First-principles data

At the ωB97X-D3(BJ) level, gaseous SbMe2(SMe)⁺ (doublet, cation of: (methanethiolato)dimethylantimony) shows a ZPVE of 3.064 eV. According to HISS, W_Ga near the a-HfO2/a-InGa3Zn2O8 interface (in the amorphous InGa3Zn2O8, 5.8 Å away from interface 1) (remark: one site in one model; the glass itself may hold the carrier; includes a wider rearrangement of the stack; the same calculation in HSE06 missed its lab check) has a trap energy E_T − E_V for the +3/+2 transition, with respect to the a-InGa3Zn2O8 valence band of 3.34 eV. At the hybrid DFT (HSE06) level, a bismuth substitutional on gallium in GaAl7N8 (space group Cm) (ordered structure, atoms exchanged with the bulk elements) (remark: not checked against measurements) shows a ΔE_f(q = -2) with the Fermi energy at the VBM of 15.68 eV. At the DFT (PBEsol) level, anatase TiO2 with 2 Ga for Ti and 2 Sb for Ti in 8 formula units (lowest arrangement found, stress-free, space group P2) (remark: not checked against measurements) shows a minimum Γ-point optical phonon wavenumber (24-atom cell, without LO/TO splitting) of 66 1/cm and an ω_max(Γ) (optical modes, 24-atom cell, no LO-TO splitting) of 810 1/cm. At the RPBE on r2SCAN+rVV10 geometries level, a lone platinum (Pt) atom on free-standing monolayer h-BN with a six-atom vacancy cluster forming one ring (remark: the same calculation in r2SCAN+rVV10 missed its lab check) shows a binding energy at the global-minimum site with respect to the free atom, positive if bound of 6.52 eV and a ΔE at the most stable site, relative to an adatom on the defect-free sheet of -5.49 eV. At the transition-state theory on r2SCAN+rVV10 level, the reaction O-H* + MoF6 → O-MoF5* + HF on amorphous WO3 slab with a surface OH density of 4.1 per nm², modeling the native oxide on tungsten (1.46 nm² surface unit cell, gas-phase pressure of 10 Pa) (remark: this method missed its lab check on sticking probabilities; an upper limit; one patch of a glass that a learned potential made; with estimated vibrations) shows a log₁₀ of the net reaction rate per surface site (s⁻¹) at 150 °C, side reactions ignored of -4.5, a log₁₀ of the net reaction rate per surface site (s⁻¹) at 250 °C, side reactions ignored of -3.7, a log₁₀ of the net reaction rate per surface site (s⁻¹) at 350 °C, side reactions ignored of -3.2 and a log₁₀ of the net reaction rate per surface site (s⁻¹) at 450 °C, side reactions ignored of -2.8. At the HSE06 ΔSCF on r2SCAN+rVV10 geometries level, a surface Hf atom (bonded to 6 O and H, and to C of the adsorbate; 0.8 Å below the adsorbate-free surface's top heavy atom) beside intact adsorbed GaEt3 on bare monoclinic HfO2(-111) (coverage 0.76 per nm²) (remark: its lab check passed, but had no case like this; its calibration, in a metal, may not carry over; less sure for a transition metal in a compound) shows a Hf 4f7/2 core-electron binding energy (CEBE) from the adsorbate-free substrate's vacuum level on a scale anchored to one measured line of 21.63 eV. According to r2SCAN molecular dynamics, the recoil ejection of MgF from the surface of fluorinated MgO(111), with 13.1 bridging F per nm² (kick along the outward normal to the group MgF as a whole with ligands that it shared with its neighbours, which has 3 Mg-O, 2 Mg-F and 2 F-Mg bonds to the surface and whose Mg lies 0.96 Å below the highest atom, 0.91 nm² cell at 0 K, one trajectory after a recoil of 14.01 eV) has a MgF kinetic energy perpendicular to the surface at 56 fs of 5.11 eV, a MgF kinetic energy perpendicular to the surface at 68.31 fs of 3.82 eV, a MgF kinetic energy perpendicular to the surface at 80.33 fs of 2.87 eV, a MgF kinetic energy perpendicular to the surface at 95.18 fs of 2.04 eV and a MgF kinetic energy perpendicular to the surface at 113.89 fs of 1.50 eV.